First-principles data

According to r2SCAN meta-GGA, monoclinic Ca3Au3Al8 (C2/m, no. 12) has a CIELAB lightness L* of 81, a redness (a*) of 2, a CIELAB b* (+ yellow, − blue) of 0.00 and a chroma (C*_ab) of 2.

At the r2SCAN meta-GGA level, tetragonal Rh5Ge7 (I4mm, no. 107) shows a CIELAB lightness L* of 77, a redness (a*) of -2, a CIELAB b* (+ yellow, − blue) of 3 and a chroma (C*_ab) of 4.

According to r2SCAN meta-GGA, rhombohedral Ti2Mn3Fe (R-3m, no. 166) has a CIELAB lightness L* of 83, a redness (a*) of -2, a CIELAB b* (+ yellow, − blue) of 6 and a chroma (C*_ab) of 7.

According to r2SCAN meta-GGA, tetragonal Sc2NiAg (P4/mmm, no. 123) has a CIELAB lightness L* of 66, a redness (a*) of 6, a CIELAB b* (+ yellow, − blue) of -1 and a chroma (C*_ab) of 6.

According to r2SCAN meta-GGA, BaAu3Ge (P4/nmm) has a CIELAB lightness L* of 77, a redness (a*) of 1, a CIELAB b* (+ yellow, − blue) of 3 and a chroma (C*_ab) of 3.

According to r2SCAN meta-GGA, Sc4GaSe2S (P2/m) has a CIELAB lightness L* of 69, a redness (a*) of 1, a CIELAB b* (+ yellow, − blue) of 7 and a chroma (C*_ab) of 7.

According to r2SCAN meta-GGA, tetragonal W3NiRh4 (I4/mmm, no. 139) has a CIELAB lightness L* of 84, a redness (a*) of 0.00, a CIELAB b* (+ yellow, − blue) of 0.00 and a chroma (C*_ab) of 0.00.

At the r2SCAN meta-GGA level, tetragonal LaYCuZn (P4mm, no. 99) shows a CIELAB lightness L* of 76, a redness (a*) of 2, a CIELAB b* (+ yellow, − blue) of -4 and a chroma (C*_ab) of 4.